DFT results

theta-aluminium oxide, N(O), O site surrounded by 4 Al atoms averaging 1.93 Å away, m_tot(q = 0) = 1 μB, m_tot(q = -1) = 0 μB, q = 0 not in its ground-state configuration by HSE06 (remark: such values missed their lab check) -> emission bandwidth at 0 K for electron capture by a center of charge 0 0.79 eV
baddeleyite-type hafnium dioxide, S(O)–H(i) pair, 3-fold Hf-coordinated O site, mean distance 2.08 Å, total magnetic moment 0 μB for q = +1 and 1 μB for q = 0 by HSE06 (remark: one charge is never the lowest (negative U); the host also self-traps holes; such values missed their lab check) -> free-to-bound emission linewidth at 0 K (hole capture in charge state 0) 0.52 eV
diamond cubic elemental silicon (Fd-3m), Ga(Si)–In(Si) pair, total spin moment of 0 μB in the 0 charge state and 1 μB in the -1 charge state by DD-r2SCAN (remark: such values missed their lab check) -> emission bandwidth at 0 K for electron capture by a center of charge 0 0.16 eV, free-to-bound emission linewidth at 0 K (hole capture in charge state -1) 0.12 eV
c-boron nitride, N(B), spin state with total moment 1 μB for defect charge -1 and 0 μB for defect charge -2, metastable form of the defect at charge -1 by r²SCAN (remark: such values missed their lab check) -> free-to-bound emission linewidth at 0 K (hole capture in charge state -2) 0.53 eV
cubic yttrium(III) oxide, Zn(Y), 6-fold O-coordinated Y site, mean distance 2.28 Å, total magnetic moment 1 μB for q = -2 and 0 μB for q = -3 by HSE06 (remark: it has rearranged away from the named sites; one charge is never the lowest (negative U); the host also self-traps holes; such values missed their lab check) -> free-to-bound emission linewidth at 0 K (hole capture in charge state -3) 0.52 eV
wurtzite GaN (P63mc), Cd on Ga's site next to Mg on Ga's site, net spin 1 μB at charge -1 and 0 μB at charge -2 by HISS (remark: the pair isn't bound at some charges; such values missed their lab check) -> emission bandwidth at 0 K for electron capture by a center of charge -1 0.43 eV, free-to-bound emission linewidth at 0 K (hole capture in charge state -2) 0.38 eV
4H-carborundum (P63mc), v(C)–H(i) pair, C(k) site, total magnetization 0 μ_B (q = +1) and 1 μ_B (q = 0) by DD-r2SCAN (remark: such values missed their lab check) -> emission bandwidth at 0 K for electron capture by a center of charge +1 0.39 eV, free-to-bound emission linewidth at 0 K (hole capture in charge state 0) 0.40 eV